crystal & symmetry & functional & result \\
\hline
Hf3Ru2Ga & P4/mmm & r²SCAN+D3(BJ) & electronic density of states near the Fermi level (within about 0.4 eV) 0.584 states/eV per atom \\
BiFe$_4$As & Imma & r²SCAN & electronic density of states near the Fermi level (within about 0.4 eV) 0.471 states/eV per atom; spin polarization P close to the Fermi level -24.79 %; largest atomic spin magnetic moment 2.968 μ_B \\
In$_4$Pt$_5$Pd$_3$ & P-1 & vdW-DF-cx & electronic density of states near the Fermi level (within about 0.4 eV) 0.348 states/eV per atom \\
Zr4V4SiGe3 & I4mm & HSE & electronic density of states near the Fermi level (within about 0.4 eV) 0.341 states/eV per atom \\